Compound & System & Method & Remark & Result \\
\hline
otherwise saturated Cl/Si(001)-(2×1) surface & reaction NH3(g) → NH2* + H* (dissociative adsorption) at the two atoms of one dimer (bare Si and bare Si), slab area 2.36 nm² per cell & rev-vdW-DF2//r2SCAN+rVV10 & r2SCAN+rVV10 missed its lab check on barriers & activation barrier (from the adsorbed state) 1.06 eV; transition-state energy (relative to the separated reactants) -0.82 eV; reverse barrier 1.57 eV \\
α-cristobalite SiO2(101) with 4.9 single silanols per nm² & etch step (*O)Si(CH3)3 + H2O(g) → *OH + Si(CH3)3(OH)(g) (H2O breaking the last Si-O back bond), 1.63 nm² cell & rev-vdW-DF2//r2SCAN+rVV10 & r2SCAN+rVV10 missed its lab check on barriers & activation barrier (from the adsorbed state) 1.59 eV; transition-state energy (relative to the separated reactants) 0.98 eV; reverse barrier (from the adsorbed products) 1.45 eV \\